Relaxed structures from a DFT study of these cases:
- a Si dangling bond (backed by three C) with added S near the interface of SiO2 on the polar faces of 4H-SiC
- a Si dangling bond (backed by three C) near the interface of SiO2 on the polar faces of 4H-SiC

They can include metastable forms and reference structures, such as a clean host or a free molecule. Learned potentials proposed many of the starting structures, and made any amorphous part.

A periodic cell (C91H7O63SSi120, charge -1), relaxed in r2SCAN:
282
Lattice="11.0972 0 0 -0.4268 11.089 0 -0.8096 0.6209 25.9901" pbc="T T T"
C 4.058 4.633 0.5
C 4.93 1.632 0.64
C 3.165 7.623 0.618
C 7.959 1.039 0.729
C 0.969 5.299 0.721
C 6.154 6.861 0.692
C 8.273 9.025 0.693
C 10.848 0.109 0.757
C 1.883 2.38 0.752
C 10.011 3.049 0.779
C 7.031 3.888 0.769
C 9.181 6.065 0.807
C 0.18 8.287 0.795
C 5.301 9.814 0.775
C 2.315 10.559 0.751
Si 3.624 2.896 1.228
Si 2.751 5.851 1.164
Si 6.593 2.173 1.341
Si 5.735 5.128 1.287
Si 7.85 7.319 1.344
Si 4.873 8.083 1.324
Si 1.893 8.816 1.335
Si 7.031 10.319 1.263
Si 1.457 0.659 1.373
Si 0.603 3.577 1.377
Si 8.736 4.315 1.383
Si -0.228 6.583 1.429
Si 9.98 9.497 1.37
Si 4.031 11.041 1.355
Si 9.631 1.362 1.488
C 2.749 5.841 3.119
C 6.594 2.149 3.227
C 3.619 2.896 3.156
C 5.727 5.109 3.187
C 7.874 7.317 3.226
C 4.876 8.07 3.208
C 1.904 8.803 3.224
C 7.033 10.31 3.183
C 4.034 11.034 3.233
C 1.467 0.667 3.253
C 9.601 1.386 3.322
C 0.618 3.607 3.255
C 8.735 4.354 3.255
C -0.222 6.57 3.281
C 9.999 9.519 3.251
Si 5.309 3.385 3.837
Si 2.34 4.124 3.817
Si 7.437 5.592 3.85
Si 4.448 6.339 3.819
Si 1.496 7.07 3.847
Si 6.59 8.569 3.831
Si 6.17 0.427 3.856
Si 3.184 1.177 3.852
Si 0.21 1.894 3.916
Si 8.298 2.631 3.885
Si 10.445 4.842 3.887
Si 9.581 7.802 3.884
Si 3.605 9.305 3.86
Si 0.618 10.024 3.876
Si 8.726 10.749 3.893
C 6.171 0.415 5.747
C 5.314 3.379 5.736
C 2.344 4.124 5.728
C 7.443 5.594 5.739
C 4.454 6.341 5.721
C 1.494 7.072 5.742
C 6.59 8.564 5.729
C 3.185 1.171 5.754
C 0.202 1.896 5.789
C 8.299 2.63 5.764
C 10.444 4.849 5.764
C 9.586 7.806 5.765
C 3.607 9.302 5.753
C 0.622 10.029 5.769
C 8.725 10.754 5.773
Si 1.483 0.668 6.404
Si 9.581 1.395 6.387
Si 6.587 2.136 6.376
Si 3.614 2.892 6.386
Si 0.641 3.628 6.382
Si 8.729 4.36 6.373
Si 5.73 5.109 6.36
Si 2.763 5.843 6.382
Si -0.215 6.578 6.373
Si 7.866 7.326 6.363
Si 4.884 8.066 6.37
Si 1.908 8.797 6.39
Si 10.012 9.531 6.4
Si 7.016 10.276 6.395
Si 4.038 11.024 6.389
C 8.735 4.359 8.245
C 5.728 5.111 8.239
C -0.21 6.584 8.246
C 7.864 7.333 8.234
C 1.482 0.671 8.29
C 9.581 1.392 8.255
C 6.585 2.127 8.255
C 3.616 2.887 8.282
C 0.647 3.63 8.258
C 2.76 5.842 8.277
C 4.887 8.064 8.261
C 1.909 8.798 8.277
C 10.014 9.536 8.28
C 7.017 10.279 8.283
C 4.037 11.021 8.282
Si 6.997 3.86 8.84
Si 9.165 6.116 8.833
Si 7.879 0.918 8.917
Si 4.886 1.653 8.941
Si 1.913 2.403 8.931
Si 10.043 3.108 8.858
Si 4.035 4.611 8.924
Si 1.055 5.349 8.921
Si 6.165 6.832 8.89
Si 3.189 7.566 8.923
Si 0.2 8.303 8.911
Si 8.3 9.047 8.909
Si 5.31 9.783 8.926
Si 2.334 10.524 8.922
Si -0.66 11.267 8.916
C 10.058 3.097 10.716
C 6.991 3.85 10.687
C 9.165 6.124 10.678
C 7.887 0.922 10.82
C 1.912 2.413 10.833
C 4.038 4.614 10.826
C 1.052 5.347 10.826
C 6.166 6.83 10.778
C 3.193 7.567 10.822
C 0.197 8.299 10.796
C 8.3 9.046 10.799
C 5.312 9.781 10.826
C 2.332 10.527 10.805
C -0.663 11.275 10.805
C 4.887 1.652 10.86
Si 8.738 4.358 11.114
Si 1.478 0.678 11.424
Si 6.615 2.161 11.449
Si 5.774 5.095 11.395
Si -0.255 6.567 11.42
Si 7.878 7.3 11.397
Si 1.902 8.8 11.438
Si 10.018 9.543 11.417
Si 7.023 10.28 11.446
Si 9.594 1.428 11.465
Si 3.609 2.903 11.507
Si 0.61 3.627 11.476
Si 2.761 5.849 11.48
Si 4.9 8.053 11.475
Si 4.027 11 11.488
C 8.751 4.345 12.835
C 1.484 0.682 13.275
C 5.821 5.078 13.267
C -0.286 6.544 13.314
C 7.887 7.275 13.283
C 1.889 8.801 13.3
C 10.02 9.56 13.286
C 7.022 10.281 13.326
C 9.595 1.456 13.44
C 6.638 2.169 13.366
C 0.576 3.633 13.427
C 2.775 5.865 13.382
C 4.915 8.038 13.406
C 4.03 10.985 13.399
C 3.599 2.92 13.457
Si 7.638 5.441 13.806
Si 8.364 2.884 13.89
Si 5.372 3.401 13.95
Si 10.206 4.807 13.875
Si 4.548 6.278 13.948
Si 9.579 7.819 13.87
Si 0.628 10.043 13.913
Si 8.728 10.781 13.94
Si 6.175 0.431 13.973
Si 3.175 1.15 13.969
Si 0.239 1.882 14.014
Si 1.412 7.097 13.979
Si 6.64 8.53 13.967
Si 2.267 4.196 14.072
Si 3.567 9.217 14.052
C 8.721 4.412 15.157
O 9.368 7.939 15.478
O 0.659 10.276 15.543
O 6.071 0.461 15.588
O 2.977 1.054 15.601
O 5.617 3.571 15.568
O 4.763 6.053 15.571
O 6.894 8.619 15.607
O 8.696 10.544 15.573
O 0.451 1.699 15.677
O 2.084 4.417 15.689
O 3.405 8.982 15.65
S 0.993 7.316 15.979
Si 8.396 9.043 16.145
Si 1.556 0.578 16.246
H 8.697 4.454 16.242
Si 5.179 4.796 16.536
H 10.417 1.788 17.105
Si 2.955 8.121 17.056
Si 6.232 0.765 17.157
Si 2.489 5.013 17.169
O 7.452 1.819 17.311
O 3.918 4.234 17.374
O 2.932 6.515 17.553
O 6.239 5.233 17.673
O 4.477 8.342 17.711
O 8.719 8.996 17.703
O 4.898 1.466 17.771
O 1.264 11.493 17.841
O 6.13 10.45 17.901
O 10.021 1.559 17.959
O 2.046 9.028 18.11
O 1.514 4.426 18.332
Si 8.607 2.181 18.379
O 8.724 3.803 18.515
Si 5.54 9.088 18.593
O 8.941 6.514 18.714
Si 8.347 8.014 18.928
Si 1.489 10.281 18.937
O 6.736 8.052 18.99
Si 4.568 2.198 19.184
Si 5.862 5.024 19.273
O 3 2.525 19.403
O 5.491 3.468 19.5
Si 8.693 5.104 19.481
Si 1.874 3.63 19.697
H 4.804 5.917 19.732
O 0.055 10.044 19.656
O 8.161 1.482 19.774
O 4.898 9.54 20.003
O 7.219 5.246 20.139
O 2.515 10.635 20.174
O 5.004 1.125 20.308
O 0.507 2.955 20.259
O 8.994 8.636 20.266
O 9.796 4.879 20.641
Si 4.067 10.731 20.669
Si 10.068 9.716 20.8
O 2.405 4.625 20.903
Si 8.65 1.185 21.275
Si -0.546 3.61 21.312
O 9.25 11.018 21.322
O 9.472 2.505 21.759
O 1.046 6.707 21.756
O -0.263 9.031 22.063
O 7.333 0.927 22.208
Si 1.628 5.249 22.18
O 4.501 10.645 22.239
O 0.371 4.242 22.52
Si 0.18 7.651 22.742
Si 5.606 11.512 23.056
O 9.956 6.805 23.2
O 2.512 5.514 23.518
O 5.212 1.564 23.831
O 1.126 7.936 24.038
O 8.825 4.465 24.101
O 4.105 3.702 24.221
O 9.772 2.036 24.322
O 5.074 5.989 24.306
O 3.928 8.178 24.264
O 6.672 8.246 24.274
O 2.392 10.121 24.335
O 8.705 10.377 24.33
O 6.156 10.656 24.306
O -0.003 11.232 24.33
O 2.611 1.589 24.366
Si 9.589 5.881 24.464
Si 3.67 5.177 24.601
Si 4.07 2.204 24.744
Si 5.315 7.513 24.813
Si 2.433 8.562 24.756
Si 7.31 9.673 24.829
Si 1.496 11.32 24.899
Si 9.63 11.625 24.881
Si 8.797 3.124 25.041
O 7.445 2.142 25.32
O -0.096 5.666 25.281
O 8.549 6.769 25.35
H 0.992 3.013 25.647
H 6.252 4.497 25.665
H -0.649 8.86 25.69
H 4.459 10.447 25.673

A periodic cell (C91H7O63SSi120, charge +2, net moment 1 μB), relaxed in r2SCAN:
282
Lattice="11.0972 0 0 -0.4268 11.089 0 -0.8096 0.6209 25.9901" pbc="T T T"
C 4.051 4.637 0.494
C 4.928 1.635 0.641
C 3.169 7.627 0.618
C 7.959 1.042 0.724
C 0.956 5.289 0.705
C 6.162 6.86 0.694
C 8.277 9.029 0.696
C 2.316 10.563 0.749
C 10.849 0.112 0.753
C 1.881 2.385 0.752
C 10.006 3.045 0.774
C 7.023 3.886 0.771
C 9.191 6.053 0.785
C 0.185 8.291 0.795
C 5.302 9.816 0.774
Si 3.62 2.902 1.227
Si 2.754 5.866 1.169
Si 6.583 2.174 1.346
Si 5.728 5.132 1.289
Si 4.874 8.089 1.328
Si 1.898 8.827 1.337
Si 7.025 10.325 1.266
Si 1.454 0.663 1.371
Si 0.59 3.571 1.384
Si 8.728 4.307 1.386
Si -0.227 6.607 1.443
Si 7.845 7.338 1.353
Si 9.977 9.508 1.374
Si 4.029 11.047 1.355
Si 9.628 1.363 1.492
C 2.742 5.842 3.124
C 6.592 2.149 3.234
C 3.615 2.898 3.16
C 5.723 5.109 3.192
C 7.876 7.314 3.231
C 4.876 8.068 3.213
C 1.901 8.805 3.226
C 7.031 10.311 3.19
C 4.033 11.034 3.236
C 1.463 0.669 3.254
C 9.597 1.389 3.328
C 0.61 3.609 3.26
C 8.73 4.356 3.259
C -0.228 6.57 3.284
C 9.996 9.522 3.257
Si 5.303 3.386 3.843
Si 2.332 4.124 3.822
Si 4.445 6.339 3.826
Si 6.586 8.572 3.839
Si 6.164 0.431 3.865
Si 3.179 1.178 3.851
Si 0.204 1.894 3.922
Si 8.292 2.632 3.894
Si 10.436 4.842 3.896
Si 7.431 5.591 3.859
Si 1.493 7.077 3.854
Si 9.575 7.81 3.894
Si 3.603 9.308 3.861
Si 0.615 10.03 3.877
Si 8.72 10.756 3.901
C 5.308 3.379 5.746
C 2.33 4.122 5.737
C 4.452 6.337 5.732
C 1.482 7.071 5.75
C 6.588 8.562 5.74
C 6.165 0.421 5.762
C 3.178 1.169 5.754
C 0.195 1.896 5.799
C 8.292 2.634 5.777
C 10.433 4.849 5.777
C 7.438 5.593 5.754
C 9.578 7.808 5.775
C 3.604 9.3 5.752
C 0.616 10.028 5.769
C 8.718 10.764 5.783
Si 1.478 0.664 6.402
Si 9.576 1.405 6.403
Si 6.583 2.144 6.393
Si 3.604 2.889 6.381
Si 0.626 3.624 6.395
Si 8.722 4.359 6.388
Si 5.729 5.102 6.376
Si 2.756 5.841 6.379
Si -0.229 6.576 6.386
Si 7.862 7.322 6.376
Si 4.878 8.063 6.371
Si 1.905 8.798 6.382
Si 10.004 9.538 6.396
Si 7.011 10.279 6.398
Si 4.029 11.022 6.388
C 1.473 0.664 8.293
C 9.572 1.413 8.288
C 6.582 2.141 8.288
C 3.604 2.882 8.275
C 0.622 3.624 8.284
C 8.724 4.358 8.272
C 5.731 5.101 8.273
C 2.753 5.843 8.273
C -0.233 6.582 8.273
C 7.859 7.325 8.259
C 4.877 8.062 8.266
C 1.905 8.797 8.268
C 9.999 9.547 8.276
C 7.008 10.281 8.289
C 4.024 11.015 8.284
Si 7.87 0.916 8.925
Si 4.874 1.646 8.925
Si 1.903 2.393 8.918
Si 10.012 3.132 8.915
Si 7.018 3.866 8.899
Si 4.021 4.603 8.908
Si 1.053 5.345 8.907
Si 9.139 6.089 8.872
Si 6.151 6.834 8.894
Si 3.177 7.566 8.918
Si 0.195 8.322 8.88
Si 8.29 9.047 8.903
Si 5.301 9.782 8.919
Si 2.322 10.513 8.924
Si -0.671 11.276 8.911
C 7.875 0.92 10.835
C 4.872 1.635 10.835
C 1.906 2.394 10.814
C 10.016 3.138 10.834
C 7.025 3.861 10.8
C 4.016 4.598 10.807
C 1.05 5.348 10.807
C 9.128 6.088 10.753
C 6.144 6.832 10.787
C 3.176 7.566 10.835
C 0.188 8.336 10.751
C 8.287 9.046 10.8
C 5.301 9.78 10.822
C 2.313 10.504 10.829
C -0.679 11.29 10.804
Si -0.254 6.612 11.3
Si 1.464 0.669 11.419
Si 6.579 2.139 11.436
Si 8.733 4.375 11.391
Si 5.728 5.096 11.37
Si 7.85 7.313 11.39
Si 10.004 9.56 11.39
Si 7.007 10.277 11.442
Si 9.578 1.423 11.473
Si 3.605 2.876 11.469
Si 0.638 3.619 11.457
Si 2.755 5.842 11.46
Si 4.883 8.066 11.471
Si 1.874 8.777 11.46
Si 4.013 10.988 11.474
C -0.272 6.66 13.114
C 5.742 5.073 13.221
C 1.464 0.668 13.274
C 6.573 2.146 13.339
C 8.897 4.418 13.309
C 7.853 7.303 13.295
C 9.999 9.579 13.255
C 7.007 10.287 13.326
C 3.625 2.864 13.39
C 0.675 3.613 13.385
C 2.776 5.84 13.39
C 4.896 8.063 13.409
C 1.848 8.749 13.404
C 4.005 10.96 13.387
C 9.585 1.445 13.47
Si 7.422 5.564 13.79
Si 9.57 7.849 13.814
Si 8.249 2.685 13.896
Si -0.475 4.992 13.86
Si 4.532 6.316 13.94
Si 1.357 6.98 13.93
Si 0.593 10.045 13.925
Si 8.714 10.768 13.946
Si 6.136 0.403 13.964
Si 3.163 1.124 13.956
Si 0.247 1.886 14.021
Si 5.325 3.397 13.969
Si 2.378 4.112 14.032
Si 6.619 8.563 13.989
Si 3.548 9.221 14.063
C 8.185 4.259 14.878
O 9.467 8.005 15.43
O 4.901 6.188 15.535
O 6.054 0.451 15.57
O 2.97 1.007 15.582
O 5.409 3.618 15.593
O 6.941 8.601 15.613
O 0.632 10.235 15.562
O 8.699 10.555 15.574
O 0.457 1.692 15.674
O 2.452 4.17 15.655
H 8.887 4.513 15.674
S 0.272 5.937 15.697
O 3.373 9.03 15.683
Si 8.443 9.046 16.147
Si 1.55 0.556 16.247
Si 5.19 4.93 16.545
O 2.506 6.771 16.862
Si 2.4 5.128 17.009
Si 6.241 0.737 17.144
Si 3.111 8.257 17.107
H 10.457 1.742 17.169
O 7.474 1.774 17.281
O 3.919 4.754 17.515
O 6.355 5.237 17.617
O 8.769 8.971 17.696
O 4.909 1.43 17.754
O 4.554 8.171 17.807
O 6.116 10.383 17.831
O 1.266 11.494 17.838
O 10.015 1.46 17.98
O 2.081 9.061 18.065
O 1.521 4.59 18.267
Si 8.62 2.151 18.366
O 8.798 3.774 18.415
O 8.996 6.482 18.64
Si 5.613 9.058 18.635
Si 8.421 7.974 18.924
Si 1.499 10.299 18.946
O 6.809 8.045 19.025
Si 4.585 2.217 19.143
O 3.03 2.627 19.238
Si 5.945 5.025 19.222
O 5.54 3.471 19.387
Si 8.766 5.064 19.409
Si 1.917 3.73 19.602
O 0.079 10.015 19.647
H 4.93 5.945 19.719
O 8.133 1.504 19.77
O 4.915 9.575 19.98
O 7.305 5.194 20.087
O 0.58 2.994 20.157
O 2.537 10.631 20.162
O 4.967 1.174 20.309
O 9.077 8.564 20.262
O 9.862 4.856 20.572
Si 4.085 10.763 20.668
O 2.448 4.694 20.829
Si 10.092 9.696 20.801
Si -0.472 3.594 21.245
Si 8.672 1.186 21.256
O 9.23 10.984 21.268
O 9.566 2.472 21.702
O 1.059 6.725 21.737
Si 1.665 5.269 22.132
O -0.24 9.051 22.082
O 7.367 0.956 22.217
O 4.538 10.664 22.225
O 0.432 4.23 22.459
Si 0.197 7.656 22.738
Si 5.636 11.531 23.056
O 9.968 6.801 23.186
O 2.539 5.523 23.481
O 5.227 1.566 23.838
O 1.137 7.922 24.044
O 8.823 4.464 24.098
O 4.114 3.704 24.224
O 9.753 2.029 24.308
O 5.088 5.989 24.312
O 3.94 8.184 24.268
O 6.694 8.236 24.286
O 2.396 10.121 24.332
O 8.72 10.364 24.332
O 6.168 10.655 24.301
O 0.001 11.241 24.326
O 2.618 1.593 24.364
Si 9.586 5.877 24.436
Si 3.677 5.183 24.579
Si 4.077 2.206 24.737
Si 2.441 8.563 24.748
Si 5.324 7.513 24.808
Si 7.319 9.672 24.822
Si 1.502 11.324 24.889
Si 9.633 11.623 24.871
Si 8.79 3.118 25.032
O 7.435 2.139 25.327
O -0.108 5.703 25.291
O 8.567 6.77 25.359
H 0.987 3.02 25.646
H 6.245 4.49 25.666
H -0.647 8.861 25.69
H 4.463 10.447 25.671

A periodic cell (C91H7O63SSi120, charge +2, net moment 1 μB), relaxed in r2SCAN:
282
Lattice="11.0972 0 0 -0.4268 11.089 0 -0.8096 0.6209 25.9901" pbc="T T T"
C 4.056 4.635 0.498
C 4.928 1.634 0.636
C 3.169 7.628 0.616
C 7.958 1.043 0.719
C 1.881 2.385 0.748
C 0.962 5.295 0.705
C 6.158 6.863 0.692
C 8.276 9.029 0.693
C 2.314 10.563 0.745
C 10.848 0.113 0.75
C 10.007 3.049 0.77
C 7.025 3.889 0.768
C 9.186 6.06 0.79
C 0.184 8.291 0.791
C 5.3 9.817 0.772
Si 3.62 2.901 1.226
Si 2.752 5.862 1.163
Si 6.585 2.176 1.34
Si 5.731 5.134 1.289
Si 7.846 7.333 1.348
Si 4.873 8.09 1.325
Si 1.896 8.826 1.334
Si 7.025 10.325 1.26
Si 1.454 0.664 1.369
Si 0.594 3.576 1.377
Si 8.729 4.314 1.381
Si -0.228 6.6 1.433
Si 9.978 9.506 1.37
Si 4.027 11.046 1.352
Si 9.628 1.365 1.486
C 2.744 5.844 3.117
C 6.591 2.15 3.227
C 3.616 2.899 3.155
C 5.724 5.112 3.189
C 7.875 7.318 3.226
C 4.875 8.072 3.209
C 1.902 8.807 3.223
C 7.032 10.312 3.182
C 4.031 11.037 3.233
C 1.465 0.67 3.251
C 9.598 1.389 3.321
C 0.614 3.611 3.254
C 8.731 4.358 3.253
C -0.225 6.572 3.279
C 9.998 9.523 3.251
Si 5.303 3.389 3.838
Si 2.335 4.128 3.816
Si 4.443 6.344 3.82
Si 1.494 7.078 3.848
Si 6.585 8.575 3.833
Si 6.164 0.431 3.857
Si 3.179 1.181 3.852
Si 0.205 1.897 3.916
Si 8.293 2.634 3.885
Si 10.438 4.845 3.887
Si 7.431 5.595 3.852
Si 9.576 7.811 3.887
Si 3.602 9.311 3.861
Si 0.616 10.031 3.876
Si 8.721 10.755 3.893
C 6.165 0.419 5.75
C 5.308 3.382 5.738
C 2.338 4.128 5.729
C 7.437 5.598 5.743
C 4.448 6.345 5.724
C 1.488 7.076 5.744
C 6.585 8.567 5.731
C 3.18 1.175 5.755
C 0.197 1.9 5.791
C 8.293 2.634 5.765
C 10.438 4.852 5.766
C 9.581 7.81 5.768
C 3.603 9.306 5.755
C 0.618 10.032 5.771
C 8.72 10.757 5.774
Si 1.479 0.67 6.404
Si 9.576 1.398 6.386
Si 6.582 2.139 6.377
Si 3.608 2.895 6.386
Si 0.636 3.63 6.382
Si 8.723 4.362 6.374
Si 5.725 5.111 6.361
Si 2.758 5.845 6.382
Si -0.22 6.58 6.373
Si 7.861 7.328 6.364
Si 4.879 8.068 6.371
Si 1.904 8.8 6.39
Si 10.008 9.534 6.399
Si 7.012 10.28 6.394
Si 4.032 11.028 6.39
C 5.719 5.116 8.246
C 7.856 7.337 8.24
C 1.474 0.675 8.294
C 9.571 1.398 8.259
C 6.576 2.133 8.26
C 3.607 2.893 8.288
C 0.638 3.634 8.262
C 8.725 4.363 8.252
C 2.752 5.848 8.283
C -0.218 6.587 8.252
C 4.879 8.069 8.268
C 1.901 8.802 8.283
C 10.006 9.541 8.284
C 7.009 10.286 8.286
C 4.027 11.026 8.288
Si 6.987 3.863 8.844
Si 9.157 6.119 8.832
Si 7.869 0.924 8.92
Si 4.879 1.657 8.939
Si 1.904 2.406 8.928
Si 10.034 3.112 8.857
Si 4.026 4.616 8.925
Si 1.048 5.351 8.917
Si 6.157 6.835 8.891
Si 3.182 7.57 8.923
Si 0.193 8.307 8.906
Si 8.291 9.052 8.905
Si 5.304 9.789 8.922
Si 2.325 10.525 8.922
Si -0.669 11.273 8.912
C 10.044 3.103 10.721
C 6.976 3.857 10.697
C 9.155 6.126 10.685
C 7.871 0.931 10.833
C 1.9 2.416 10.836
C 4.026 4.62 10.842
C 1.044 5.351 10.835
C 6.156 6.835 10.788
C 3.183 7.573 10.838
C 0.187 8.304 10.802
C 8.289 9.053 10.8
C 5.303 9.791 10.827
C 2.318 10.525 10.818
C -0.675 11.284 10.804
C 4.876 1.657 10.866
Si 8.724 4.362 11.116
Si 1.462 0.683 11.418
Si 5.763 5.101 11.402
Si -0.266 6.572 11.401
Si 7.869 7.308 11.388
Si 1.886 8.801 11.437
Si 10.004 9.555 11.401
Si 7.013 10.288 11.446
Si 9.579 1.434 11.464
Si 6.597 2.173 11.462
Si 3.597 2.902 11.499
Si 0.595 3.627 11.467
Si 2.751 5.854 11.475
Si 4.896 8.069 11.466
Si 4.017 11.008 11.476
C 8.733 4.345 12.842
C 1.468 0.684 13.277
C 5.805 5.089 13.287
C -0.301 6.547 13.321
C 7.882 7.278 13.284
C 1.867 8.789 13.341
C 10.006 9.57 13.273
C 7.014 10.288 13.336
C 9.576 1.461 13.448
C 6.609 2.188 13.403
C 0.56 3.634 13.429
C 2.767 5.864 13.427
C 4.911 8.067 13.41
C 4.014 10.992 13.396
C 3.584 2.915 13.452
Si 7.628 5.446 13.814
Si 9.565 7.833 13.826
Si 8.345 2.886 13.903
Si 10.182 4.795 13.879
Si 4.562 6.317 13.945
Si 1.393 7.069 13.918
Si 0.602 10.062 13.905
Si 8.718 10.788 13.945
Si 6.163 0.436 13.971
Si 3.157 1.15 13.967
Si 0.216 1.88 14.014
Si 5.335 3.423 13.985
Si 2.259 4.157 14.037
Si 6.654 8.539 13.97
Si 3.566 9.244 14.017
C 8.706 4.417 15.17
O 9.523 7.936 15.47
O 0.659 10.238 15.549
O 6.042 0.42 15.584
O 2.96 1.038 15.601
O 5.454 3.657 15.625
O 4.827 6.22 15.575
O 6.985 8.559 15.604
O 8.731 10.516 15.577
O 0.431 1.68 15.676
O 2.107 4.316 15.687
O 3.369 9.018 15.66
S 0.78 7.09 16.078
Si 8.475 9.011 16.148
Si 1.534 0.566 16.238
H 8.689 4.459 16.256
Si 5.23 4.973 16.544
O 2.379 6.765 16.853
Si 6.224 0.716 17.147
H 10.396 1.723 17.114
Si 2.412 5.024 17.087
Si 3.131 8.348 17.1
O 7.454 1.747 17.312
O 3.923 4.741 17.488
O 6.332 5.296 17.67
O 8.763 8.935 17.708
O 4.889 1.413 17.76
O 4.535 8.101 17.808
O 6.067 10.349 17.835
O 1.251 11.493 17.835
O 10.014 1.487 17.971
O 2.102 9.076 18.087
O 1.512 4.62 18.344
Si 8.605 2.127 18.388
O 8.742 3.75 18.502
Si 5.588 9.03 18.647
O 8.972 6.461 18.687
Si 8.402 7.959 18.945
O 6.785 8.031 19.048
Si 1.474 10.324 18.958
Si 4.579 2.202 19.145
O 3.021 2.636 19.231
Si 5.931 5.023 19.269
O 5.529 3.464 19.374
Si 8.739 5.051 19.472
O 0.056 9.994 19.633
Si 1.908 3.707 19.671
O 8.137 1.442 19.779
H 4.886 5.912 19.764
O 4.835 9.542 19.961
O 7.275 5.2 20.15
O 0.563 2.979 20.193
O 2.502 10.655 20.179
O 4.952 1.162 20.313
O 9.05 8.566 20.279
O 9.852 4.854 20.617
Si 4.058 10.753 20.679
Si 10.085 9.682 20.813
O 2.454 4.659 20.884
Si 8.666 1.159 21.275
Si -0.492 3.583 21.288
O 9.247 10.976 21.296
O 9.537 2.463 21.711
O 1.055 6.697 21.747
O -0.223 9.031 22.069
O 7.355 0.93 22.219
Si 1.657 5.251 22.179
O 4.537 10.641 22.221
O 0.426 4.207 22.494
Si 0.199 7.641 22.748
Si 5.625 11.516 23.066
O 9.965 6.798 23.187
O 2.53 5.519 23.514
O 5.21 1.559 23.822
O 1.142 7.918 24.042
O 8.825 4.463 24.09
O 4.116 3.703 24.218
O 9.753 2.03 24.305
O 5.086 5.99 24.309
O 3.94 8.186 24.262
O 6.688 8.24 24.277
O 2.39 10.121 24.324
O 8.711 10.37 24.325
O 6.159 10.651 24.312
O -0.003 11.239 24.32
O 2.613 1.593 24.358
Si 9.583 5.878 24.447
Si 3.684 5.178 24.599
Si 4.071 2.205 24.736
Si 5.323 7.515 24.809
Si 2.443 8.565 24.751
Si 7.318 9.669 24.826
Si 1.497 11.323 24.888
Si 9.631 11.624 24.871
Si 8.79 3.121 25.03
O 7.434 2.142 25.319
O -0.105 5.691 25.282
O 8.556 6.769 25.352
H 0.989 3.018 25.643
H 6.248 4.496 25.663
H -0.646 8.863 25.685
H 4.458 10.447 25.669
